According to LAK on r2SCAN geometries, a Ga atom (bonded to 4 O; 3.96 Å from the defect) at an O vacancy (charge +2; the missing O was bonded to 1 In and 2 Ga; nearest metals In at 2.4 Å, Ga at 2.5 Å, Ga at 2.6 Å, Ga at 2.8 Å and Ga at 3.2 Å) in indium gallium oxide (amorphous, 1 In per 2 Ga) (remark: such values missed their lab check; a learned potential made the glass; includes a lasting rearrangement of the glass) has a ⁷¹Ga quadrupolar coupling constant C_Q of 17.9 MHz.

According to LAK on r2SCAN geometries, a Ga atom (bonded to 4 O at 1.81 to 1.88 Å) in amorphous In-Ga oxide (In:Ga = 2:1) (defect-free, quenched sample 7) (remark: such values missed their lab check; a learned potential made the glass) has a ⁷¹Ga quadrupolar coupling constant C_Q of 13.9 MHz.

At the HSE06 on r2SCAN geometries level, a Ga atom (bonded to 4 O; to 5 O without the defect; 2.05 Å from the defect) at an O vacancy (charge 0; the missing O was bonded to 3 Ga; nearest metals Ga at 1.5 Å, Ga at 1.6 Å, Ga at 2.1 Å, Ga at 3.3 Å and Ga at 3.4 Å) in indium gallium oxide (amorphous, 1 In per 5 Ga) (remark: such values missed their lab check; a learned potential made the glass; the sign means little, as η is near 1) shows a ⁷¹Ga quadrupolar coupling constant C_Q of 20.9 MHz.

According to LAK on r2SCAN geometries, a Ga atom (bonded to 4 O; 3.70 Å from the defect) at an O vacancy (charge 0; the missing O was bonded to 1 In and 2 Zn; nearest metals Zn at 1.8 Å, In at 1.8 Å, Zn at 1.8 Å, In at 3.4 Å and In at 3.4 Å) in amorphous In-Ga-Zn oxide (In:Ga:Zn = 1:3:2) (remark: such values missed their lab check; a learned potential made the glass) has a ⁷¹Ga quadrupolar coupling constant C_Q of 26.9 MHz.

At the LAK on r2SCAN geometries level, a Ga atom (bonded to 5 O at 1.87 to 2.23 Å) in gallium zinc oxide (amorphous, 5 Ga per 1 Zn) (quenched, defect-free, sample ID 8) (remark: such values missed their lab check; a learned potential made the glass) shows a ⁷¹Ga quadrupolar coupling constant C_Q of -14.3 MHz.

According to LAK on r2SCAN geometries, a Ga atom (bonded to 5 O; 3.94 Å from the defect) at an O vacancy (charge 0; the missing O was bonded to 1 In, 1 Ga and 2 Zn; nearest metals Zn at 1.7 Å, In at 1.7 Å, Zn at 1.8 Å, Ga at 2.4 Å and Ga at 3.6 Å) in amorphous In-Ga-Zn oxide (In:Ga:Zn = 1:4:1) (remark: such values missed their lab check; a learned potential made the glass) has a ⁷¹Ga quadrupolar coupling constant C_Q of 16.2 MHz.

According to LAK on r2SCAN geometries, a Ga atom (with a share of the trapped electrons; neighbours O at 1.90, 1.91, 1.93 and 2.21 Å; nearest metal Ga at 2.48 Å; 1.76 Å from the defect) at an O vacancy with one H 2.6 Å away (charge -1; as H on metal; the missing O was bonded to 4 Ga; the metals nearest to the vacant site are Ga at 1.5 Å, Ga at 1.8 Å, Ga at 2.3 Å, Ga at 2.3 Å and Ga at 3.3 Å) in Ga$_2$O$_3$ in the amorphous phase (remark: such values missed their lab check; a learned potential made the glass; metals trap two of the electrons) has a ⁷¹Ga quadrupolar coupling constant C_Q of -21.1 MHz and an asymmetry parameter of the nuclear quadrupole interaction of 0.11.

According to r²SCAN, a Ga atom (bonded to 4 O; 3.93 Å from the defect) at an O vacancy holding two H (charge +2; as one H on metal and a hydroxyl; the missing O was bonded to 2 Ga and 2 Zn; nearest metals Ga at 1.9 Å, Zn at 1.9 Å, Ga at 2.4 Å, Zn at 2.5 Å and Zn at 3.3 Å) in gallium zinc oxide (amorphous, 2 Ga per 1 Zn) (remark: such values missed their lab check; a learned potential made the glass; the sign means little, as η is near 1) has a ⁷¹Ga quadrupolar coupling constant C_Q of -13.9 MHz and an asymmetry parameter of the nuclear quadrupole interaction of 0.92.

At the r²SCAN level, a Ga atom (with a share of the trapped electrons; neighbours O at 1.90, 1.97, 1.97 and 2.00 Å; nearest metal Ga at 2.91 Å; 1.83 Å from the defect) at an O vacancy (charge 0; the missing O was bonded to 1 In and 2 Ga; nearest metals In at 1.6 Å, Ga at 1.8 Å, Ga at 2.1 Å, In at 2.9 Å and In at 3.6 Å) in amorphous In-Ga-Zn oxide (In:Ga:Zn = 2:3:1) (remark: such values missed their lab check; a learned potential made the glass) shows a ⁷¹Ga quadrupolar coupling constant C_Q of 22.4 MHz and an asymmetry parameter of the nuclear quadrupole interaction of 0.11.

According to LAK on r2SCAN geometries, a Ga atom (bonded to 4 O at 1.83 to 1.95 Å) in amorphous Ga-Zn oxide (Ga:Zn = 1:2) (defect-free, quenched sample 7) (remark: such values missed their lab check; a learned potential made the glass; the sign means little, as η is near 1) has a ⁷¹Ga quadrupolar coupling constant C_Q of -12.4 MHz.

According to HSE06 on r2SCAN geometries, a Ga atom (bonded to 4 O; 3.63 Å from the defect) at an O vacancy (charge 0; the missing O was bonded to 2 In and 1 Zn; nearest metals In at 1.7 Å, In at 2.2 Å, Zn at 2.4 Å, In at 3.0 Å and In at 3.1 Å) in amorphous multicomponent oxide with In, Ga and Zn cations in a mole ratio of 2:1:3 (remark: such values missed their lab check; a learned potential made the glass; the sign means little, as η is near 1) has a ⁷¹Ga quadrupolar coupling constant C_Q of -16.1 MHz.

According to r²SCAN, a Ga atom (bonded to 5 O; 3.69 Å from the defect) at an O vacancy holding one H (charge +1; as H on metal; the missing O was bonded to 3 Ga; nearest metals Ga at 1.7 Å, Ga at 2.0 Å, Ga at 2.3 Å, Ga at 3.3 Å and In at 3.5 Å) in indium gallium oxide (amorphous, 1 In per 1 Ga) (remark: such values missed their lab check; a learned potential made the glass) has a ⁷¹Ga quadrupolar coupling constant C_Q of -24.4 MHz and an asymmetry parameter of the nuclear quadrupole interaction of 0.87.

According to LAK on r2SCAN geometries, a Ga atom (bonded to 4 O; to 5 O without the defect; 2.33 Å from the defect) at interstitial H (charge +1; as a hydroxyl; nearest metals Ga at 2.3 Å, Ga at 2.3 Å, Zn at 2.4 Å, Ga at 2.7 Å and Zn at 3.0 Å) in gallium zinc oxide (amorphous, 1 Ga per 1 Zn) (remark: such values missed their lab check; a learned potential made the glass; includes a lasting rearrangement of the glass) has a ⁷¹Ga quadrupolar coupling constant C_Q of 25.4 MHz.

At the r²SCAN level, a Ga atom (bonded to 4 O; 3.46 Å from the defect) at an O vacancy (charge +2; the missing O was bonded to 1 In, 1 Ga and 1 Zn; nearest metals Zn at 1.8 Å, In at 2.3 Å, Ga at 2.5 Å, Ga at 3.5 Å and In at 4.0 Å) in low-density amorphous structure of InGaZnO$_4$ at 5.24 grams per cubic centimetre (remark: such values missed their lab check; a learned potential made the glass; includes a lasting rearrangement of the glass) shows a ⁷¹Ga quadrupolar coupling constant C_Q of -17.1 MHz and an asymmetry parameter of the nuclear quadrupole interaction of 0.63.

At the r²SCAN level, a Ga atom (with a share of the trapped electrons; neighbours O at 1.91, 1.94 and 1.94 Å; nearest metal Ga at 2.44 Å; 1.54 Å from the defect) at an O vacancy holding one H (charge -1; as H on metal; the missing O was bonded to 2 Ga and 1 Zn; nearest metals Ga at 1.5 Å, Ga at 1.7 Å, Zn at 2.1 Å, Zn at 3.2 Å and Zn at 3.4 Å) in amorphous multicomponent oxide with In, Ga and Zn cations in a mole ratio of 1:1:2 (remark: such values missed their lab check; a learned potential made the glass; metals trap two of the electrons, and in HSE06 such forms are almost never as stable as charge +1) shows a ⁷¹Ga quadrupolar coupling constant C_Q of -28.4 MHz and an asymmetry parameter of the nuclear quadrupole interaction of 0.25.

At the LAK on r2SCAN geometries level, a Ga atom (bonded to 4 O; 3.84 Å from the defect) at interstitial H (charge -1; as a hydroxyl; nearest metals Ga at 2.4 Å, Zn at 2.4 Å, Zn at 2.8 Å, Zn at 3.0 Å and Zn at 3.1 Å) in gallium zinc oxide (amorphous, 1 Ga per 5 Zn) (remark: such values missed their lab check; a learned potential made the glass; metals trap two of the electrons, and in HSE06 such forms are almost never as stable as charge +1; includes a lasting rearrangement of the glass) shows a ⁷¹Ga quadrupolar coupling constant C_Q of 20.4 MHz.